| Compound | Space group | System | Functional | Remark | Result |
|---|---|---|---|---|---|
| cubic boron monophosphide | - | tungsten substituting for boron, defect charge -1, carrier-phonon scattering not included | HSE06 (partly with r2SCAN force constants) + T-matrix and Boltzmann transport | the same calculation in r2SCAN missed its lab check on dopants that give free carriers; rough, as it's largely extrapolated to long waves; from a small supercell, whose images affect the defect strongly | lattice thermal conductivity at 300 K for a defect concentration of 1 × 10²¹ cm⁻³ 29.5 W/m-K |
| cubic indium monophosphide | F-43m | hafnium substituting for indium, defect charge +1, carrier-phonon scattering not included | HSE06 (partly with r2SCAN force constants) + T-matrix and Boltzmann transport | the same calculation in r2SCAN missed its lab check on dopants that give free carriers; the defect's scattering is probably a little low | lattice thermal conductivity at 300 K for a defect concentration of 1 × 10¹⁷ cm⁻³ 71.6 W/m-K; phonon heat conductivity for 1 × 10¹⁸ defects per cubic centimetre at 300 K 70.1 W/m-K; lattice thermal conductivity at 300 K for a defect concentration of 1 × 10¹⁹ cm⁻³ 59.8 W/m-K; phonon thermal conductivity at 300 K and a defect density of 1 × 10²⁰ cm⁻³ 32.9 W/m-K; lattice thermal conductivity at 300 K for a defect concentration of 1 × 10²¹ cm⁻³ 13.1 W/m-K |
| 4H-carborundum | - | magnesium substituting for carbon, 4H, C k site, charge state +2, 2 unpaired electrons, off-site Mg, free-carrier scattering neglected, directionally averaged | r2SCAN + T-matrix and Boltzmann transport | this method missed its lab check on dopants that give free carriers; the defect's scattering is probably a little low; leaves out scattering by the defect's spin or reorientation; may not be converged in the phonon mesh | lattice thermal conductivity at 300 K for a defect concentration of 1 × 10¹⁷ cm⁻³ 426 W/m-K; phonon heat conductivity for 1 × 10¹⁸ defects per cubic centimetre at 300 K 408 W/m-K; lattice thermal conductivity at 300 K for a defect concentration of 1 × 10¹⁹ cm⁻³ 320 W/m-K; phonon thermal conductivity at 300 K and a defect density of 1 × 10²⁰ cm⁻³ 157 W/m-K |
| monoclinic HfO2 | P21/c | interstitial Li, charge +1, no free-carrier scattering, 1e20 defects/cm³, averaged over directions | HSE06 (partly with r2SCAN force constants) + T-matrix and Boltzmann transport | the same calculation in r2SCAN missed its lab check on dopants that give free carriers; the defect's scattering is probably a little low; the host's anharmonic force constants fit less well than usual; rough, as an atom is too loosely held to be harmonic | κ_lat at 300 K with defect-induced IFC changes alone (defect mass set to zero) 12.0 W/m-K |
| zinc-blende GeSi | F-43m | Ru on Si's site, ordered model, neutral, 1e20 defects/cm³ | HSE06 (partly with r2SCAN force constants) + T-matrix and Boltzmann transport | the same calculation in r2SCAN missed its lab check; from a small supercell, whose images affect the defect strongly; the real, disordered material conducts heat much less well | κ_ph at 300 K for a 20 nm phonon-boundary scattering length 8.23 W/m-K; κ_ph at 300 K for a 100 nm phonon-boundary scattering length 17.2 W/m-K; κ_ph at 300 K for a 1000 nm phonon-boundary scattering length 31.1 W/m-K |
| zinc-blende indium monoarsenide | F-43m | phosphorus substituting for indium, defect charge +2, concentration 1e20 cm⁻³, carrier-phonon scattering not included | r2SCAN + T-matrix and Boltzmann transport | this method missed its lab check on dopants that give free carriers; the defect's scattering is probably a little low; the host's gap nearly or wholly closes in this functional | lattice thermal conductivity at 300 K with defect scattering from force-constant changes only 17.2 W/m-K |
| wurtzite aluminium nitride | P63mc | vanadium substituting for aluminum, defect charge +2, concentration 1e20 cm⁻³, carrier-phonon scattering not included | r2SCAN + T-matrix and Boltzmann transport | this method missed its lab check on dopants that give free carriers; the defect's scattering is probably a little low | κ_L (⊥ c, 300 K) 221 W/m-K; c-axis lattice thermal conductivity κ_L at 300 K 199 W/m-K |
| ZnInGaO4 | R3m | Zr on Zn's site, ordered model, charge +2, no free-carrier scattering, 1e20 defects/cm³, averaged over directions | r2SCAN + T-matrix and Boltzmann transport | this method missed its lab check on dopants that give free carriers; the real, disordered material conducts heat much less well | κ_L (300 K, defect mass perturbation only) 24.0 W/m-K |